crystal  case  method  remark  result
oxygen interstitial in a-InGaZnO4  at a site where it rests at charge 0 as a peroxide ion, with O bonded to Ga at 1.88 Å, Zn at 1.98 Å, and O bonded to Zn at 2.02 Å, In at 2.45 Å, Fermi level at the conduction band minimum, against ½O2  DD-PBE0  a learned potential made the glass; not checked against measurements, and a related check on crystals missed; one site in one model; includes a lasting rearrangement of the glass  defect formation energy, q = -2 -2.26 eV
amorphous SiO2 with 4.1 OH per nm²  tetrakis(dimethylamido)zirconium adsorbed on a full inhibitor layer of acetic acid (bound by AcOH + OH* → C2H3O2* + H2O; 3.4 per nm²), less one molecule per cell,, 1.45 nm² cell, gas at 10 Pa  transition-state theory on rev-vdW-DF2//r²SCAN+rVV10  not checked against measurements; one patch of a glass that a learned potential made; the slab has a lower form; with estimated vibrations  log10(equilibrium coverage) of the molecularly adsorbed species at 250 °C, as a fraction of sites and with reactions neglected -11.4
dissociation of adsorbed HCOOH into adsorbed CHOH and O on Ru(0001) with 1.3 preadsorbed ethylbenzene molecules per nm²  1.59 nm² cell, PhEt: ethylbenzene  RPBE//rev-vdW-DF2  any barrier to entering the layer is left out  transition-state energy referenced to the vapor-phase reactant 0.94 eV